According to DFT (r2SCAN), a (01-18) slab of rhombohedral Zn2SeS [R3m] (outermost layer Zn2SeS, subsurface Zn2SeS, from the bulk band edges) has an electron affinity of 3.92 eV.
According to DFT (r2SCAN), a (010) slab of monoclinic Ba3BiRuIrO9 [Cc] (outermost layer a half layer of Ba2Bi2O2, subsurface 4 O, from the bulk band edges) has an electron affinity of 2.71 eV.
At the hybrid DFT (HSE06) level, the (100) surface of CaB2O(OH)6·2H2O [P-1] (ending in H over O, from the bulk band edges) shows an electron affinity of 0.52 eV.
At the hybrid DFT (HSE06) level, the (110) surface of MgZn2S3 [Cmc21] (ending in Zn2S2 over MgZnS2, from the bulk band edges) shows an electron affinity of 3.18 eV.
At the hybrid DFT (HSE06) level, the (001) surface of Ba4Hf3O10 [I4/mmm] (ending in O over Ba, from the bulk band edges) shows an electron affinity of -0.51 eV.
According to DFT (r2SCAN), the (001) surface of Na3GaB4O9 [P21/m] (ending in GaO over 2 O, from the bulk band edges) has an electron affinity of 1.67 eV.
At the hybrid DFT (HSE06) level, a (010) slab of triclinic Co(C4H6N8)(N3)2 [P-1] (outermost layer 2 N, subsurface CH2N (out of CH2N4) and N, from the bulk band edges) shows an electron affinity of 2.74 eV.
According to hybrid DFT (HSE06), a (10-1) slab of monoclinic BaCaGeS4 [P2_1/m] (outermost layer Ca, subsurface 3 S, from the bulk band edges) has an electron affinity of 1.72 eV.
According to hybrid DFT (HSE06), the (001) surface of FeTi2O5 [Cmcm] (ending in O over Ti, from the bulk band edges) has an electron affinity of 3.55 eV.
At the hybrid DFT (HSE06) level, a (210) slab of orthorhombic Gd2TiO5 (outermost layer 3 O, subsurface O, from the bulk band edges) shows an electron affinity of 2.05 eV.
According to hybrid DFT (HSE06), a (001) slab of triclinic Hf7ZrO16 [P-1] (outermost layer 2 O, subsurface 2 Hf, 2 O, 2 O and HfZr, from the bulk band edges) has an electron affinity of 2.01 eV.
According to hybrid DFT (HSE06), a (001) slab of tetragonal Li2La2Ti3O10 [I4/mmm] (outermost layer a half layer of Li, subsurface O, from the bulk band edges) has an electron affinity of 2.83 eV.
According to DFT (r2SCAN), a (011) slab of monoclinic Ba2Ca(HPO4)2(H2PO4)2 [P2_1/c] (outermost layer H (out of BaHO2), subsurface BaO2 (out of BaHO2) and HO, from the bulk band edges) has an electron affinity of 0.38 eV.
At the DFT (r2SCAN) level, a (100) slab of triclinic SrSe2O5 [P-1] (outermost layer O, subsurface O and 2 Se, from the bulk band edges) shows an electron affinity of 3.07 eV.
At the hybrid DFT (HSE06) level, the (001) surface of Ag3CuIn4Te8 [P-4] (ending in half a plane of Te over AgIn, 2 Te, AgIn, 2 Te and CuIn, from the bulk band edges) shows an electron affinity of 3.82 eV.
According to r2SCAN+U, the (11-20) surface of CrWF6 [R-3] (ending in F over F and F, from the bulk band edges) has an electron affinity of 4.39 eV.